DFT results

* langasite-type NbAl3Ca3Si2O14: DFT (r2SCAN) density of states effective mass for electrons 7.3 m_0, effective density of states for electrons at T = 300 K 5e+20 per cm³, gap to the next-higher conduction band 0.01 eV, effective mass (holes) 5.3 m_0, mdh* 8.4 m_0, effective density of states in the valence band at 300 K 6.1e+20 per cm³
* HfRuTe (space group F-43m): DFT (r2SCAN) density of states effective mass for electrons 0.19 m_0, effective density of states for electrons at T = 300 K 2.1e+18 per cm³, gap to the next-higher conduction band 1.74 eV, effective mass (holes) 0.50 m_0, mdh* 2.0 m_0, effective density of states in the valence band at 300 K 6.9e+19 per cm³
* PuLaH2Cl4 (space group P-6m2, hexagonal): r2SCAN+rVV10 density of states effective mass for electrons 20 m_0, effective density of states for electrons at T = 300 K 2.2e+21 per cm³, splitting between the lowest CB and the next like-spin CB 0.00 eV, effective mass (holes) 26 m_0, mdh* 15 m_0, effective density of states in the valence band at 300 K 1.5e+21 per cm³
* BaSrMnSe3 (space group Cmcm): r2SCAN+rVV10 density of states effective mass for electrons 0.59 m_0, effective density of states for electrons at T = 300 K 1.1e+19 per cm³, splitting between the lowest CB and the next like-spin CB 0.33 eV, effective mass (holes) 4.7 m_0, mdh* 8.4 m_0, effective density of states in the valence band at 300 K 6.1e+20 per cm³
* BaAg2GeSe2S2 (space group Fmm2): r2SCAN+rVV10 density of states effective mass for electrons 0.20 m_0, effective density of states for electrons at T = 300 K 2.3e+18 per cm³, gap to the next-higher conduction band 2.00 eV, effective mass (holes) 0.50 m_0, mdh* 0.51 m_0, effective density of states in the valence band at 300 K 9.2e+18 per cm³
* CsLi2OsCl8 (space group P-1): r2SCAN+rVV10 density of states effective mass for electrons 13 m_0, effective density of states for electrons at T = 300 K 1.1e+21 per cm³, splitting between the lowest CB and the next like-spin CB 0.10 eV, effective mass (holes) 14 m_0, mdh* 14 m_0, effective density of states in the valence band at 300 K 1.4e+21 per cm³
* SrBF4Br (space group Pmn21, orthorhombic): DFT (r2SCAN) density of states effective mass for electrons 0.53 m_0, effective density of states for electrons at T = 300 K 9.6e+18 per cm³, gap to the next-higher conduction band 0.30 eV, effective mass (holes) 1.3 m_0, mdh* 8.4 m_0, effective density of states in the valence band at 300 K 6.1e+20 per cm³
* SrFeF4 (space group I4/mcm): r2SCAN+U density of states effective mass for electrons 15 m_0, effective density of states for electrons at T = 300 K 1.5e+21 per cm³, splitting between the lowest CB and the next like-spin CB 0.00 eV, mdh* 38 m_0, effective density of states in the valence band at 300 K 5.8e+21 per cm³, energy offset ΔE to the next same-spin valence band 0.00 eV